Calculated properties

orthorhombic RbO$_{2}$Cl [Cmcm, #63], on the lattice of KO2Cl; DFT (PBEsol); lowest zone-center optical phonon frequency (negative if imaginary) 25.19 cm-1; mean clamped-ion dielectric constant 2.796; isotropically averaged refractive index n(λ → ∞) 1.672
cubic ordered Mg$_{0.75}$Zn$_{0.25}$Se [P$\bar{4}$3m, #215]; DFT (PBEsol); lowest zone-center optical phonon frequency (negative if imaginary) 71.51 cm-1; mean clamped-ion dielectric constant 5.324; isotropically averaged refractive index n(λ → ∞) 2.308; optical birefringence (extraordinary minus ordinary) 0.000
trigonal Sn$_{7}$Ge$_{4}$Si [P3m1, #156]; DFT (PBEsol); lowest zone-center optical phonon frequency (negative if imaginary) 25.86 cm-1
rhombohedral Lu$_{2}$AsBi [R$\bar{3}$m, #166]; r2SCAN meta-GGA; lowest zone-center optical phonon frequency (negative if imaginary) 84.61 cm-1
cubic Ba$_{2}$AlSbO$_{6}$ [Fm$\bar{3}$m, #225]; PET-OMAD-S (machine-learned potential); lowest zone-center optical phonon frequency (negative if imaginary) 134.8 cm-1; κ$_{l}$,avg (300 K) 7.592 W m-1 K-1; orientation-averaged phonon thermal conductivity at 300 K for isotopically pure material 7.625 W m-1 K-1
tetragonal ScMnAsO [P4/nmm, #129], +0.5% biaxial strain in the (001) plane; CHGNet 0.3.0 (machine-learned potential); lowest zone-center optical phonon frequency (negative if imaginary) -41.17 cm-1
tetragonal Cd$_{2}$HgS$_{3}$ [P$\bar{4}$m2, #115]; DFT (PBEsol); lowest zone-center optical phonon frequency (negative if imaginary) 25.11 cm-1; κ$_{l}$,avg (300 K) 2.156 W m-1 K-1; κ$_{L}$ perpendicular to c at 300 K 2.611 W m-1 K-1; orientation-averaged phonon thermal conductivity at 300 K for isotopically pure material 2.193 W m-1 K-1
rhombohedral CsRbSn$_{2}$O$_{3}$ [R$\bar{3}$m, #166], -0.8% biaxial strain in the (10-10) plane; DFT (PBEsol); lowest zone-center optical phonon frequency (negative if imaginary) 44.26 cm-1
cubic GeF$_{4}$ [I$\bar{4}$3m, #217], at 6 GPa; r²SCAN+D3(BJ) (remark: doubtful); lowest zone-center optical phonon frequency (negative if imaginary) 151.9 cm-1
orthorhombic Ca$_{2}$PF [Pmmn, #59], +1% biaxial strain in the (001) plane; DFT (PBEsol); lowest zone-center optical phonon frequency (negative if imaginary) 92.75 cm-1
8H-SiC [P6$_{3}$mc, #186]; DFT (PBEsol); lowest zone-center optical phonon frequency (negative if imaginary) 109.7 cm-1; κ$_{l}$,avg (300 K) 350.3 W m-1 K-1; κ$_{L}$ perpendicular to c at 300 K 393.7 W m-1 K-1; c-axis component of the lattice thermal conductivity tensor at 300 K 263.5 W m-1 K-1; orientation-averaged phonon thermal conductivity at 300 K for isotopically pure material 395.9 W m-1 K-1; vs measured: SiC (4H, P63mc): thermal conductivity 345 W/(m K) (single crystal, along c, 300 K, semi-insulating); SiC (6H, P63mc): thermal conductivity 4.9 W/(cm K), or 490 W/(m K) (293 K, doping 1e17 cm-3), thermal conductivity 490 W/(m K) (single crystal, in the basal plane, 300 K, high purity)
zinc-blende CdSe [F-43m], +3% uniaxial strain along [110], other dimensions held; DFT-LDA; lowest zone-center optical phonon frequency (negative if imaginary) 166.6 cm-1
tetragonal ZrHfZn [I4mm, #107]; HSE06 hybrid DFT; lowest zone-center optical phonon frequency (negative if imaginary) 142.2 cm-1
Ca4TaNbN6 [C2]; SevenNet-l3i5 (machine-learned potential); lowest zone-center optical phonon frequency (negative if imaginary) -114.5 cm-1
cubic CaFeO$_{3}$ [Pm$\bar{3}$m, #221], on the lattice of BaFeO3; rVV10+U; lowest zone-center optical phonon frequency (negative if imaginary) -120.6 cm-1
trigonal NiCuBi$_{2}$ [P$\bar{3}$m1, #164]; GAM; lowest zone-center optical phonon frequency (negative if imaginary) 63.53 cm-1